According to PET-OMat-S (machine-learned potential), hexagonal LaSH in P-6m2, no. 187 has a formation enthalpy of -1.58 eV per atom. At the HSE06 hybrid DFT level, HfMoN2 in P312 shows a formation enthalpy of -0.90 eV per atom. At the DFT (PBEsol) level, ThTlInF6 in P-6 shows a formation enthalpy of -3.03 eV per atom. At the DFT (PBEsol) level, Sr2AuAs in Fm-3m shows a formation enthalpy of -0.94 eV per atom. According to GAM, trigonal ZrHfC in P3m1, no. 156 has a formation enthalpy of -0.23 eV per atom. At the AM05 level, hexagonal TiO (titanium monoxide) in P-6m2, no. 187 (remark: doubtful: it includes the strain energy of another functional's geometry) shows a formation enthalpy of -2.52 eV per atom. When TiO (phase not stated) is measured, the formation enthalpy is -542.7 kJ/mol, or -2.812 eV/atom (298.15 K). According to DFT (PBEsol), HfCdNAs in R-3m has a formation enthalpy of -0.76 eV per atom. At the r2SCAN meta-GGA level, tetragonal ZnAu<sub>2</sub> in I4/mmm, no. 139 shows a formation enthalpy of -0.17 eV per atom.